First-principles data

With r²SCAN, we obtain for V at the coincidence interface of Mo(110) with β-Si3N4(0001) (most stable site, one solute atom per 1.05 nm², matched at 15:2 surface cells, rotated by 19.5°, Si3N4 strained by 3.6% and 1.5%) (remark: an idealized interface, with no sites tried inside the Si3N4) a solute-to-nearest-N distance for the V solute of 2.02 Å, a solute-to-nearest-Si distance for the V solute of 2.57 Å, a solute-to-nearest-Mo distance for the V solute of 2.62 Å, a V solute charge from Bader analysis of 1.13 e, a μ_Hirshfeld(V solute) of 0.00 μB and a Voronoi atomic volume of segregated V of 13.5 Å³.